Simulation summary

* Cu1 Ni1 Sb2 Sr2 [No. 187]: GAM mean atomic volume 27 Å³/atom
* Al3 Mo1 Ti2 [No. 10]: PBEsol mean atomic volume 15 Å³/atom
* Br2 I1 Li1 [No. 194]: MACE-MPA-0 (machine-learned potential) mean atomic volume 31 Å³/atom
* O1 S1 Y1 [No. 64]: HSE06 mean atomic volume 16 Å³/atom
* Hf1 Si1 Ti1 [No. 189]: GAM mean atomic volume 16 Å³/atom
* ordered Zr0.5Ti1.5N2O [No. 38]: PBEsol (remark: doubtful: it relaxed to a cell whose proportions differ from the given one's by over 8%) mean atomic volume 15 Å³/atom
* Ag1 Rb1 Si2 [No. 123]: PBEsol mean atomic volume 45 Å³/atom
* Al7 As5 P2 [No. 160]: HISS mean atomic volume 22 Å³/atom